r2SCAN, from the optical spectrum run on rhombohedral Y2AsS [R-3m] finished: plasma energy of the free electrons = 5.00 eV
r2SCAN, from the optical spectrum run on cubic Li2AuSb [F-43m] finished: plasma energy of the free electrons = 1.58 eV
r2SCAN, from the optical spectrum run on CaMg4Hg [Cmcm] finished: plasma energy of the free electrons = 5.04 eV
r2SCAN+rVV10, from the optical spectrum run on cubic PdAsSe [P2_13] finished: plasma energy of the free electrons = 3.59 eV
r2SCAN, from the optical spectrum run on trigonal AgHg2TaF6 [P-31m] finished: plasma energy of the free electrons = 4.37 eV
r2SCAN, from the optical spectrum run on orthorhombic TaFeP [Pnma] finished: plasma energy of the free electrons = 1.88 eV
r2SCAN+rVV10, from the optical spectrum run on orthorhombic Na2PtP [Cmcm] finished: plasma energy of the free electrons = 2.84 eV
r2SCAN, from the optical spectrum run on CaMgAg [Pnma] finished: plasma energy of the free electrons = 4.78 eV
r2SCAN, from the optical spectrum run on CaZrS2 [R-3m] finished: plasma energy of the free electrons = 4.79 eV
r2SCAN, from the optical spectrum run on tetragonal K3RhGe [P4/nmm] finished: plasma energy of the free electrons = 3.17 eV
PBE, from the optical spectrum run on tetragonal YPt2Ga2 [I4/mmm], wavelength: 633, thickness: 10 finished: plasma energy of the free electrons = 5.95 eV
r2SCAN, from the optical spectrum run on Y3Pd2Pt4In3 [I4/mmm] finished: plasma energy of the free electrons = 5.71 eV
r2SCAN+rVV10, from the optical spectrum run on tetragonal SrAuO2 [P4/mmm] finished: plasma energy of the free electrons = 5.37 eV
r2SCAN, from the optical spectrum run on hexagonal CaInGa [P6_3mc] finished: plasma energy of the free electrons = 1.85 eV
PBEsol, from the optical spectrum run on orthorhombic LiAu3Al4Ge [Imm2], wavelength: 633, thickness: 10 finished: plasma energy of the free electrons = 6.05 eV
r2SCAN, from the optical spectrum run on hexagonal Zr6NiTe2 [P-62m] finished: plasma energy of the free electrons = 2.82 eV
r2SCAN, from the optical spectrum run on orthorhombic NaInO [Cmcm] finished: plasma energy of the free electrons = 2.87 eV
r2SCAN+rVV10, from the optical spectrum run on Cu2Te2I [Immm] finished: plasma energy of the free electrons = 5.54 eV
r2SCAN+rVV10, from the optical spectrum run on tetragonal Ba2NbO2F4 [I4/mmm] finished: plasma energy of the free electrons = 2.56 eV
r2SCAN, from the optical spectrum run on orthorhombic LiZnGa [Pnma] finished: plasma energy of the free electrons = 5.92 eV
r2SCAN, from the optical spectrum run on cubic Lu3MgPd4 [Im-3m] finished: plasma energy of the free electrons = 6.28 eV
r2SCAN, from the optical spectrum run on tetragonal SrNi2As2 [I4/mmm] finished: plasma energy of the free electrons = 4.50 eV
r2SCAN+rVV10, from the optical spectrum run on BaN2 [C2/c], wavelength: 633, thickness: 10 finished: plasma energy of the free electrons = 3.71 eV
r2SCAN, from the optical spectrum run on BaPd2Cd2 [I4/mmm] finished: plasma energy of the free electrons = 4.37 eV
r2SCAN+rVV10, from the optical spectrum run on tetragonal SrCdSbP [P4/nmm] finished: plasma energy of the free electrons = 4.48 eV
r2SCAN, from the optical spectrum run on D022 NbPd3 [I4/mmm] finished: plasma energy of the free electrons = 4.52 eV
r2SCAN+rVV10, from the optical spectrum run on orthorhombic Mg2Cu [Fddd] finished: plasma energy of the free electrons = 5.76 eV
r2SCAN, from the optical spectrum run on tetragonal CaPb2Sn [P4/mmm] finished: plasma energy of the free electrons = 4.62 eV
r2SCAN, from the optical spectrum run on 1T-LiTiS2 [P-3m1] finished: plasma energy of the free electrons = 2.31 eV
r2SCAN, from the optical spectrum run on Lu6NiCu5Si6 [P-62m] finished: plasma energy of the free electrons = 2.86 eV
r2SCAN, from the optical spectrum run on Sr2Pt [R-3m] finished: plasma energy of the free electrons = 2.82 eV
PBEsol, from the optical spectrum run on cubic Sc3MgZr4Pt8 [Pm-3m], wavelength: 633, thickness: 10 finished: plasma energy of the free electrons = 5.59 eV